Computed values

When Na2 Nb1 O6 Ta1 in R-3 is calculated with DFT (r2SCAN) (remark: without LO-TO splitting), the ω_max(Γ) is 937 1/cm.
When Cl1 Cr1 P1 in P-6m2 (6 GPa) is calculated with rev-vdW-DF2, the total magnetic moment per atom is 0.7 Bohr magnetons per atom.
When 21R-SiC (+1.6% equibiaxial strain in (0001)) is calculated with Vashishta (force field), the E_strain is 7.132 meV/atom and the ⟨σ∥⟩ (tension positive) is 6.704 GPa.
We ran MACE-MPA-0 (machine-learned potential) on Ag4In7Sn in P-43m and found that its lowest optical phonon frequency at Γ (imaginary shown as negative) is 48.95 1/cm.
When Cd2 Mg1 Mn3 Te6 in P4/mmm is calculated with MACE-MPA-0 (machine-learned potential), the Hill shear modulus is 21.65 GPa, the isotropic Young's modulus in the Voigt–Reuss–Hill (VRH) scheme is 56.34 GPa, the elastic constant C11 is 75.53 GPa, the elastic constant C12 is 36.26 GPa, the elastic constant C13 is 30.15 GPa and the elastic constant C33 is 80.91 GPa.
We ran DFT (PBE) on O5 Si1 W1 in Pm and found that its V/N is 14 Å³/atom.
When Cl2 Li5 N1 in R-3m is calculated with DFT (r2SCAN), the V/N is 14 Å³/atom.
When Cu3 Ni2 Rh3 in R-3m is calculated with revPBE, the N(E) within ~0.2 eV of EF is 1.386 states/eV per atom, the DOS spin polarization near EF is -30.68 % and the maximum local spin moment is 0.506 μB.